DFT results

Task: estimate the rev-vdW-DF2 result for *SiF3CH3 → *CH3 + *SiF3 on the Si-terminated (110) facet of Mo5Si3.
Answer: breaking C-Si bond distance at the TS 2.14 angstrom, absolute value of the transition-state imaginary frequency, frozen slab 204 cm-1, net Bader charge of the adsorbate at the transition state -0.46 e and ΔZPE‡ (forward) -0.04 eV